DFT results

Within transition-state theory on r²SCAN+rVV10 (no better than guessing on published processes), the initial uptake of bis(ethylcyclopentadienyl)ruthenium after the inhibitor thiophene (100 Pa; a full layer wherever it stays) on bare Ru(0001) surface versus an amorphous Si₃N₄ surface with 4.3 NH₂ per nm² and 4.3 NH per nm² (precursor at 10 Pa) (remark: this method missed its lab check on sticking probabilities; first steps on ideal surfaces, not a film's selectivity; one patch of a glass that a learned potential made; the slab has a lower form; this approach missed its lab check on selectivity; uptake on Ru(0001) is rough; uptake on Si3N4 is rough) is found to have a base-10 logarithm of the uptake rate on Ru(0001) relative to Si₃N₄ at 150 °C of 21.8, a base-10 logarithm of the uptake rate on Ru(0001) relative to Si₃N₄ at 250 °C of 17.5 and a base-10 logarithm of the uptake rate on Ru(0001) relative to Si₃N₄ at 350 °C of 14.7.